Simulation summary

With r²SCAN+rVV10, we obtain for aluminum phosphide (100) (F$\bar{4}$3m)/copper zinc germanium selenide (001) (I$\bar{4}$2m) an ideal work of separation of 1.79 J/m^2, a shortest interatomic distance across the interface of 2.24 angstrom and an interface dipole of 1.29 eV. With r²SCAN+rVV10, we obtain for P63mc PbI2(0001) [4H polytype] on P63/mmc BN(0001) an ideal work of separation of 0.239 J/m^2, a shortest interatomic distance across the interface of 3.59 angstrom and an interface dipole of 0.154 eV. Calculations on silica(100) (P4$_{1}$2$_{1}$2)/cadmium selenide (11$\bar{2}$0) (P6$_{3}$mc) with r²SCAN+rVV10 yield an ideal work of separation of 1.04 J/m^2, a shortest interatomic distance across the interface of 2.15 angstrom and an interface dipole of 2.46 eV. Calculations on scandium nitride (100) (Fm$\bar{3}$m)/SrMg$_{2}$N$_{2}$(0001) (P$\bar{3}$m1) with r²SCAN+rVV10 yield an ideal work of separation of 1.52 J/m^2, a shortest interatomic distance across the interface of 2.09 angstrom and an interface dipole of 0.705 eV.